* interface between HfMo2 and ZnO(000-1): r²SCAN with HSE06 band edges (remark: this method failed its lab check) barrier height Φ_Bn 0.03 eV, barrier height Φ_Bp 2.47 eV
* crystalline W3ZrN4/a-ZrO2: r²SCAN with HSE06 band edges (remark: a learned potential made the glass; doubtful) barrier height Φ_Bp 3.792 eV
* Bi2Se3(0001)/SiO2(110) [I-42d] heterojunction: r²SCAN+rVV10 with HSE06 band edges valence band step from SiO2 to Bi2Se3 3.76 eV
* Sr2Sn(100) contacted by PrH2(110): r²SCAN+rVV10 with HSE06 band edges (remark: this method failed a lab check: a barrier's change between two metals on one substrate; 4f levels left out) barrier height Φ_Bn 0.20 eV, barrier height Φ_Bp 0.33 eV
* ML BiOBr in contact with TiSe2: r²SCAN+rVV10 with HSE06 band edges (remark: this method failed a lab check: a barrier's change between two contacts, against spectra) barrier height Φ_Bp 2.561 eV
* LaVO4(010)/InSe(0001) [P-6m2] stack: r²SCAN+rVV10 W_sep 0.27 J m-2, shortest film–substrate distance 3.06 Å, interfacial dipole 0.15 eV
* interface of β-Al1.5In0.25Ga0.25O3 with β-Al0.5In0.25Ga1.25O3, coherently strained to (010)-oriented β-Al0.5In0.25Ga1.25O3: a dielectric-dependent hybrid+SOC conduction band step from β-Al1.5In0.25Ga0.25O3 to β-Al0.5In0.25Ga1.25O3 -0.720 eV, computed bandgap of β-Al1.5In0.25Ga0.25O3 6.124 eV, computed bandgap of β-Al0.5In0.25Ga1.25O3 5.135 eV
* Ge substituting for Si at the Si(001)/SiO2 interface (rough model), incorporated dose: 1.69x10^14 at/cm2: HSE (remark: energies inside the oxide are probably several eV too high; an idealized interface; this method failed its lab check) site energy w.r.t. the main interface site (substitutional, bulk-like Si) 0.08 eV, energy at the substitutional site in the third Si atomic layer relative to the main interface site 0.00 eV, ΔE (substituting for Si in Si atomic layer 2, relative to the main interface site) 0.02 eV, ΔE (substituting for Si in bulk SiO2, relative to the main interface site) 3.86 eV
* N_Si at the NiSi2(001)/Si(001) interface, incorporated dose: 1.69x10^14 at/cm2: r²SCAN (remark: another sort of site lies lower; a nearly equal site gives another shift; an idealized interface; this method failed its lab check) n-type SBH 0.29 eV, valence-band Schottky barrier 0.49 eV
* interface between MgPd and diamond(001): r²SCAN with HSE06 band edges (remark: this method failed its lab check) barrier height Φ_Bn 4.37 eV, barrier height Φ_Bp 0.93 eV
* largely disordered IrLu on amorphous HfO2 with 7 O/nm² between them: r²SCAN with HSE06 band edges (remark: a learned potential made the glass; doubtful) barrier height Φ_Bp 4.102 eV
* CuAu3(110)/cubic CdS(110) stack: r²SCAN+rVV10 shortest film–substrate distance 2.19 Å, interfacial dipole -0.65 eV
* I-42d CuAlSe2(110) on F-43m BeTe(110): r²SCAN+rVV10 with dielectric-dependent hybrid r²SCAN band edges (remark: this method missed its lab check) conduction band step from BeTe to CuAlSe2 -0.56 eV
* MnSe(100)/CdP2(100) stack: r²SCAN+rVV10 W_sep 0.66 J m-2, shortest film–substrate distance 2.61 Å, interfacial dipole 0.15 eV
* ML SnSe2 in contact with Pt3Sn(111): r²SCAN+rVV10 with HSE06 band edges (remark: this method failed a lab check: a barrier's change between two contacts, against spectra) barrier height Φ_Bn 0.021 eV, barrier height Φ_Bp 1.414 eV
* PtTe(0001)/Bi3Se4(0001) stack: r²SCAN+rVV10 W_sep 0.31 J m-2, shortest film–substrate distance 3.44 Å, ΔΦ (PtTe relative to Bi3Se4) -0.03 eV
* WB(110) with a Cu(111) overlayer: r²SCAN+rVV10 W_sep 3.52 J m-2, adhesion work (no more than twice the surface energy of the metal) 3.52 J m-2, wetting angle 26 deg, separation between the metal and substrate slabs 1.59 Å
* β-Al1.25Ga0.75O3/β-AlIn0.5Ga0.5O3 on β-AlIn0.25Ga0.75O3(010): a dielectric-dependent hybrid+SOC (remark: this method failed a lab check: barrier for holes) valence band step from β-AlIn0.5Ga0.5O3 to β-Al1.25Ga0.75O3 0.018 eV
* Bi2GeTe4(0001)/CaF2(111) heterojunction: r²SCAN+rVV10 with HSE06 band edges valence band step from CaF2 to Bi2GeTe4 4.57 eV
* crystalline Zr3ScN4 on amorphous ZrO2 with 2 O/nm² between them: r²SCAN with HSE06 band edges (remark: a learned potential made the glass; doubtful) barrier height Φ_Bp 4.063 eV
* ML α-In2Se3 (tetrahedral In down) in contact with Y(0001): r²SCAN+rVV10 (remark: the sheet didn't stay whole) ideal work of separation (unrelaxed) 5.562 J m-2, sheet-to-surface distance 1.92 Å, contact work function 3.380 eV, vacuum-level shift ΔE_vac upon sheet adsorption 1.837 eV
* VNi2Ga on β-Ga2O3(001): r²SCAN interface energy 1.29 J m-2
* V6Si5(010)/Ti5Te4(110) stack: r²SCAN+rVV10 W_sep 1.48 J m-2, shortest film–substrate distance 2.61 Å, ΔΦ (V6Si5 relative to Ti5Te4) 0.48 eV
* Y5Sn3 on AlN(0001): r²SCAN interface energy 1.33 J m-2